Q: What does DFT-HSE06 give for a P(Ge) center in α-quartz GeO2 (remark: a lower state may be missing; a further charge may be stable; this method missed its lab check)?
A: The highest thermodynamically stable charge state is 1 e and the q_min (lowest stable charge state) is 0.00 e.